DFT-HSE06 predicts that Ag1 Cu1 In2 Te4 (space group I-42m) has a V/N of 32.2 Å³ per atom.
SevenNet-l3i5 (machine-learned potential) predicts that Au6 Ce2 Ge6 Sr1 (space group Fmmm) has a maximum zone-centre vibrational frequency of the computational cell of 214.6 cm^-1.